Computed values

When Be6Cd2Zn4Te11Br in P3m1 (far pair) is calculated with r2SCAN+D4 (remark: doubtful: it includes the strain energy of another functional's geometry), the interaction energy of the pair (negative for attraction) is -1.621 eV.
We ran DFT-HSE06 on Sr3Hf3HO8 in P1 (close pair) (remark: doubtful: it includes the strain energy of another functional's geometry) and found that its interaction energy of the pair (negative for attraction) is -1.393 eV.
When ZrV7C4S4 in P-3m1 (middle pair) is calculated with MACE-MPA-0 (machine-learned potential), the interaction energy of the pair (negative for attraction) is 0.291 eV.
When Ni5SbGe2S8 in P-42m (middle pair) is calculated with SevenNet-0 (machine-learned potential), the interaction energy of the pair (negative for attraction) is -0.541 eV.